Simulation summary

With B2GP-PLYP-D3(BJ)//ωB97X-D3(BJ), we obtain for the gas-phase dissociation Ga(OAc)3 → Ga(OAc)2 + OAc (remark: not checked against measurements) a bond dissociation energy at 0 K of 4.64 eV.
With PBE0-D3(BJ)//ωB97X-D3(BJ), we obtain for the gas-phase dissociation SiF2BrI → SiFBrI + F (remark: not checked against measurements) a bond dissociation energy at 0 K of 6.25 eV.
Calculations on the dissociation of GeH₃(SH) into GeH₂(SH) and H in the gas phase with PBE0-D3(BJ)//ωB97X-D3(BJ) (remark: not checked against measurements) yield a bond dissociation energy at 0 K of 3.29 eV.
With CCSD(T)//ωB97X-D3(BJ), we obtain for the gas-phase dissociation AlMe3(PH3) → AlMe2(PH3) + CH3 (remark: not checked against measurements) a bond dissociation energy at 0 K of 3.55 eV.
Calculations on the gas-phase dissociation ScCl3(NCMe) → ScCl3 + MeCN (NCMe: acetonitrile) with ωB97M-V//ωB97X-D3(BJ) (remark: not checked against measurements) yield a bond dissociation energy at 0 K of 1.37 eV.
Calculations on the gas-phase dissociation W(NtBu)(NMe2)2 → W(NMe2)2 + NtBu with PBE0-D3(BJ)//ωB97X-D3(BJ) (remark: not checked against measurements; a ground state's spin is unsure) yield a bond dissociation energy at 0 K of 5.72 eV.
With CCSD(T)//ωB97X-D3(BJ), we obtain for the dissociation of AlF(OH) into Al(OH) and F in the gas phase (remark: not checked against measurements) a bond dissociation energy at 0 K of 4.63 eV.
With r2SCAN-D4//ωB97X-D3(BJ), we obtain for the gas-phase dissociation GeOI → GeO + I (remark: not checked against measurements) a bond dissociation energy at 0 K of 0.65 eV.
Calculations on the dissociation of BiI₃ into BiI₂ and I in the gas phase with B2GP-PLYP-D3(BJ)//ωB97X-D3(BJ) (remark: not checked against measurements) yield a bond dissociation energy at 0 K of 1.98 eV.
With B2GP-PLYP-D3(BJ)//ωB97X-D3(BJ), we obtain for the gas-phase dissociation B2H6 → BH3 + BH3 (remark: not checked against measurements) a bond dissociation energy at 0 K of 1.52 eV.
With PBE0-D3(BJ)//ωB97X-D3(BJ), we obtain for the gas-phase dissociation Mo(cod)(CO)2 → Mo(cod)(CO) + CO (cod: 1,5-cyclooctadiene) (remark: not checked against measurements) a bond dissociation energy at 0 K of 2.08 eV.
With PBE0-D3(BJ)//ωB97X-D3(BJ), we obtain for the gas-phase dissociation PH2(iPr) → PH2 + iPr (remark: not checked against measurements) a bond dissociation energy at 0 K of 2.70 eV.